Computed values

| Compound | Symmetry | Functional | Remark | Formation energy [eV/atom] |
|---|---|---|---|---|
| C5H4Br2OS2 | C2/c | HSE06+D3(BJ) | - | -0.19 |
| CoRhScSi₂ | C2 | BEEF-vdW | doubtful: it includes the strain energy of another functional's geometry | -0.84 |
| ordered Ta₀.₂₅Nb₀.₇₅P | Cm | PBEsol | - | -1.08 |
| AlGaCo₂Mn₂Ti₂ | P4̄m2 | LDA | - | -0.45 |
| HgPtBa₂N | P4/mmm | LDA | - | -0.72 |
| ZnCoSr₂O₂Te₂ | P3m1 | r2SCAN | - | -1.72 |
| In₄Y₆CdMg | P4/mmm | LDA | doubtful: it includes the strain energy of another functional's geometry | -0.50 |
| VSn₂Al₃Ca₃O₁₄ | P321 | r2SCAN | - | -2.74 |
| Fe4Ir8In3Ga | Pm-3m | MACE-MPA-0 (machine-learned potential) | - | -0.01 |
| AlIn₂BN₄ | Amm2 | PBEsol+D3(BJ) | doubtful: it includes the strain energy of another functional's geometry | -0.39 |
| MoNb₁₁ | Cmmm | PET-OMat-S (machine-learned potential) | - | -0.01 |
| SnPb₃Cd₂S₆ | P3m1 | HSE06 | doubtful: it includes the strain energy of another functional's geometry | -0.51 |
| SnCd₄Ca₅ | P4/mmm | r2SCAN | - | -0.44 |
| Hf2Nb2B3 | C2/m | r2SCAN | - | -0.50 |
| ScFeSi | Pnma | r2SCAN | - | -0.53 |
| Au₃ZrS₄ | P4̄3m | MS2 | - | -0.33 |